{"compound": "TiN(001)/a-SiO2/TiN(001) MIM structure with 1.7 added oxygen atoms per nm²", "system": "O atom (bonded to 1 Si at 1.63 Å and 1 Ti at 1.89 Å with an angle of 103°; 3.0 Å from the defect's centre; 2.1 Å into the amorphous SiO2 from the electrode's outer plane) at C on O's site (2.7 Å into the amorphous SiO2 from the electrode's outer plane) in a stack", "method": "r2SCAN ΔSCF", "remark": "atoms' shifts narrowly missed their lab check; one small model of the interface; atoms move off their sites; the shift's zero is unsure by a few tenths of an eV", "O 1s BE shift (reference: mean peak position in defect-free amorphous SiO2, 3–5.5 Å from the metal) [eV]": -2.36}